DFT results

## vapor-phase conversion of RuH(O)F3 and AlH3 into RuH2(O)F2 and AlH2F by exchange of ligands
ωB97X-D3(BJ) results
remark: a species has a lower, rearranged form
Ru–F interatomic distance for the bond that reacts in the first reactant: 1.85 Å
Mayer bond index for the Ru-F bond that reacts in the first reactant: 0.79
Hirshfeld atomic charge on ruthenium in reactant 1: 0.88 e